1. ordered NbW0.5Mo0.5 (Pmm2, orthorhombic), (001) plane strained biaxially by +2%, remaining dimensions unchanged: DFT (PBEsol) density of states within about 0.2 eV of the Fermi level 0.659 states/eV per atom
2. MnZr2Al (Fm-3m, cubic): PW91 density of states within about 0.2 eV of the Fermi level 0.496 states/eV per atom, mean Fermi velocity 2.433 10⁵ m/s, largest spin moment on one atom 0.000 μB
3. IrNiCu2 (P4mm, tetragonal): DFT (PBE) density of states within about 0.2 eV of the Fermi level 1.043 states/eV per atom, mean Fermi velocity 2.780 10⁵ m/s
4. HfVSSe3, two-dimensional (2D) nanosheet: DFT (PBE) density of states within about 0.2 eV of the Fermi level 0.448 states/eV per atom, spin polarisation near the Fermi level 78.37 %, largest spin moment on one atom 1.258 μB
5. SrSnPb2 (P4/mmm, tetragonal), at 1 GPa: PBE+D3(BJ) (remark: doubtful) density of states within about 0.2 eV of the Fermi level 0.348 states/eV per atom, mean Fermi velocity 5.020 10⁵ m/s
6. Nb4AlN5 (C2/m, monoclinic), (100)-plane biaxial strain: -1%: DFT (PBE) density of states within about 0.2 eV of the Fermi level 0.347 states/eV per atom, mean in-plane stress, positive in tension -3.410 GPa
7. HfZr4CN4 (R3m, rhombohedral): vdW-DF2 density of states within about 0.2 eV of the Fermi level 0.321 states/eV per atom
8. Cs2AuMnCl6 (P-3m1): DFT (PBE) density of states within about 0.2 eV of the Fermi level 0.536 states/eV per atom, spin polarisation near the Fermi level 79.43 %, largest spin moment on one atom 4.045 μB